DFT results

Calculations on WAl3 (Pmm2) with r²SCAN+rVV10 yield a density of electronic states g(E) within roughly 0.4 eV on either side of the Fermi level of 0.312 states/eV per atom. Calculations on YBiO₄ (I4₁/amd, No. 141) with r²SCAN+rVV10 yield a m_e* of 0.31 m₀. With optB88-vdW, we obtain for the (11-20) face of Sr₂CN₂F₂ (P-3m1, No. 164) (6.0 Å slab) an E_vac − E_VBM of 3.98 eV. Calculations on the (100) surface of TaAsTe (Immm) (3.6 Å film) with DFT (PBEsol) yield a density of electronic states g(E) within roughly 0.2 eV on either side of the Fermi level of 0.797 states/eV per atom. Calculations on the (11-20) surface of CoNiAl6 (R3m) (5.5 Å film) with DFT (PBEsol) yield a surface formation energy of 1.32 J/m². Calculations on Ba₅Ca (Amm2, No. 38) with hybrid DFT (HSE06) yield a density of electronic states g(E) within roughly 0.2 eV on either side of the Fermi level of 1.170 states/eV per atom. Calculations on the (10-10) face of Ru₃PtGa₄ (R-3m, No. 166) (6.1 Å slab) with vdW-DF2 yield a density of electronic states g(E) within roughly 0.2 eV on either side of the Fermi level of 0.794 states/eV per atom. Calculations on SnGe₄CSi₂ (P1, No. 1) with SevenNet-0 (machine-learned potential) yield a bulk elastic modulus of 68 GPa. Calculations on La₂Mn₂CGe₂ (C2/m, No. 12) with DFT (PBEsol) yield a formation energy of -0.54 eV/atom. With MACE-MPA-0 (machine-learned potential), we obtain for PtAu₅Zn₂ (R3m, No. 160) (middle impurity pair) a defect–defect interaction energy (negative if attractive) of 0.340 eV. With DFT-LDA, we obtain for the (100) face of HgP₂ (Pna2₁, No. 33) (4.9 Å slab) an electron affinity of 3.30 eV. With hybrid DFT (HSE06), we obtain for the Taᵢ⁰ defect in TaMo₃S₇Te (P3m1, No. 156) (cell size N_atoms = 36) a density of electronic states g(E) within roughly 0.4 eV on either side of the Fermi level of 0.168 states/eV per atom. Calculations on Mg₂CdZnTe₄ (I-42m, No. 121) with DFT (r2SCAN) yield a cell parameter a of 6.430 Å and a cell parameter along the c axis of 25.39 Å. Calculations on the I_Te defect (next to 1 Sn, 1 Ti and 1 Zr) in Zr₂TiSnTe₈ (P2/m, No. 10) (1 of 16 replaced) with DFT-LDA yield a density of electronic states g(E) within roughly 0.4 eV on either side of the Fermi level of 0.420 states/eV per atom. With DFT (PBEsol), we obtain for the Bᵢ⁰ defect in Ti₆NO (P-31c, No. 163) (64 atoms per supercell, pure elements as reference) a formation energy E_f of -0.70 eV. With HISS, we obtain for FeCoSi (Pnma, No. 62) a net magnetic moment μ of 1.29 μB/atom. Calculations on the Caᵢ⁰ defect in CaC₆ (P6₃/mmc, No. 194) (in the calcium-rich limit, using a cell of 42 atoms) with DFT-LDA (remark: doubtful: it includes the strain energy of another functional's geometry) yield a formation energy E_f of 0.16 eV. Calculations on the (0001) face of TaSn₂ (P6₄22, No. 181) (9.8 Å slab) with HSEsol+SOC yield a density of electronic states g(E) within roughly 0.2 eV on either side of the Fermi level of 0.598 states/eV per atom. Calculations on an ultrathin sheet of HfSe₂ (R-3m, No. 166) (2 ML) with SCAN yield an E_vac − E_VBM of 5.83 eV. With DFT (r2SCAN), we obtain for the Bi_Si defect in KLaSiSe₄ (P2₁, No. 4) (1 of 4 replaced) a calculated largest E_g near the Fermi energy of 1.583 eV and a calculated HOMO-LUMO gap of 0.442 eV. Calculations on the Sr_La defect (next to 6 La and 6 Sc) in La₂Sc (R32, No. 155) (1 of 16 replaced) with DFT (r2SCAN) yield a density of electronic states g(E) within roughly 0.4 eV on either side of the Fermi level of 1.513 states/eV per atom. Calculations on Ti₂BN (Cmcm, No. 63) with PET-MAD-S 1.6 (machine-learned potential) yield a formation energy of -1.49 eV/atom. Calculations on the V_Pd⁰ defect (next to 3 Mg, 6 Pd, 4 Sc and 1 Sn) in MgSc₂Pd₄Sn (R-3m, No. 166) (32 atoms per supercell, pure elements as reference) with DFT (PBEsol) yield a formation energy E_f of 1.69 eV. With hybrid DFT (HSE06), we obtain for the Zr_Ti defect in TiWRu₃Co₃ (P-4m2, No. 115) (1 of 4 replaced) a density of electronic states g(E) within roughly 0.4 eV on either side of the Fermi level of 0.647 states/eV per atom. With DFT (r2SCAN), we obtain for Hf3TiIn2Al2 (I4mm) a density of 9.302 g/cc, an average nearest-neighbor distance of 2.918 Å, a cell parameter a of 4.239 Å, a cell parameter along the c axis of 17.22 Å, an avg. distance from Ti to its 12 NNs of 2.997 Å and an avg. distance from Hf to its 12 NNs of 3.021 Å. With DFT (PBEsol), we obtain for PtPd₈Zn₂ (C2/m, No. 12) a density of electronic states g(E) within roughly 0.4 eV on either side of the Fermi level of 0.980 states/eV per atom. Calculations on a neutral Ta-on-Si antisite in TaNb2SiC4 (P3m1) (32-atom cell) with DFT (r2SCAN) yield an avg. 1NN radial relaxation around the defect (+ outward, − inward) of 0.109 Å and a maximum atomic displacement in the host lattice of 0.190 Å. Calculations on the (010) surface of MgHgS2 (Pmc21) (7.0 Å film) with DFT (PBEsol) yield a surface formation energy of 0.23 J/m². With DFT (PBEsol), we obtain for the (100) face of Rb₂VCl₄Br₂ (I4/mmm, No. 139) (10.6 Å slab) a WF of 5.62 eV. Calculations on the Ca_Li defect in LiIrF₆ (R-3, No. 148) (1 of 4 replaced) with DFT (PBEsol) yield a density of electronic states g(E) within roughly 0.4 eV on either side of the Fermi level of 0.521 states/eV per atom, a spin polarization ratio near the Fermi energy of -84.51 %, a total spin moment per cell of 7 Bohr magnetons and a largest on-site spin moment of 0.956 Bohr magnetons. Calculations on the Mn_Cu defect in TiPt₂Cu (P4/mmm, No. 123) (1 of 8 replaced) with DFT (PBEsol) yield a density of electronic states g(E) within roughly 0.4 eV on either side of the Fermi level of 0.514 states/eV per atom, a spin polarization ratio near the Fermi energy of -13.72 %, a total spin moment per cell of 3.976 Bohr magnetons and a largest on-site spin moment of 3.655 Bohr magnetons. Calculations on CaAg₄Zn₂ (I4/mmm, No. 139) with DFT (PBEsol) yield an average volume per atom of 17.8 Å3/atom.